Computed values

1. CaAu2Bi2 (space group P21/m): r²SCAN+rVV10 mean Bader charge (Ca) 1.45 e, mean Bader charge (Au) -0.76 e, mean Bader charge (Bi) 0.04 e
2. In2Sn5 (space group R-3m, #166): r2SCAN field gradient Vzz (In) -1.80 ×10²¹ V/m², field gradient's asymmetry (In) 0.00, quadrupole coupling size (In) 33.6 MHz, highest NQR line (In) 5.61 MHz
3. NiO5PdSr2 (space group Cmc2_1, #36): r²SCAN+U distance to the next valence band of its spin 0.20 eV
4. Na2LiNpI6 (space group R3): r²SCAN+rVV10 formation energy -1.40 eV per atom
5. Ba2BiCoO5 (space group Cmc2_1, #36): r²SCAN+U density 6.61 g/cm³
6. Ag2PbCl4 (space group C2/m): r²SCAN+rVV10 volume 26.6 Å³ per atom
7. AgBr6CrK (space group P312, #149): r²SCAN+U+rVV10 mean Bader basin volume (K) 21.8 Å³, mean Bader basin volume (Ag) 17.9 Å³, mean Bader basin volume (Cr) 10.1 Å³, mean Bader basin volume (Br) 37.2 Å³
8. La2N2Te (space group C2/c, #15): r²SCAN shifted to the HSE06 gap refractive index at 589 nm (nearly perpendicular to the bc plane) 3.20, refractive index at 589 nm (at 7° from c) 3.47, refractive index at 589 nm (along b) 3.51
9. CFe2La2Sn2 (space group C2/m, #12): r2SCAN electrons per atom (filled shells, La 5d) 2.1, band centre from the Fermi level (filled shells, La 5d) -2.45 eV, electrons per atom (filled shells, La 4f) 0.2, band centre from the Fermi level (filled shells, La 4f) -1.76 eV, electrons per atom (filled shells, Fe 3d) 6.7, band centre from the Fermi level (filled shells, Fe 3d) -2.68 eV
10. Au4CaLaMg2 (space group P4/mmm, #123): r2SCAN plasma frequency 5.49 eV, rms Fermi velocity 6.63 ×10⁵ m/s, resistivity times mean free path 11.9 ×10⁻¹⁶ Ω m², lowest plasma frequency 5.43 eV, highest plasma frequency 5.61 eV, resistivity times mean free path along best axis 11.1 ×10⁻¹⁶ Ω m²
11. AsBaPd (space group P6_3/mmc, #194): r²SCAN+rVV10 width of hyperbolic range 0.55 eV, mean interband ε2 from 800 to 2500 nm 11
12. Na2CaI2Br2 (space group C2/m): HSE06 calculated least direct gap 4.33 eV, calculated band gap with spin-orbit coupling 3.98 eV, calculated least direct gap with spin-orbit coupling 3.98 eV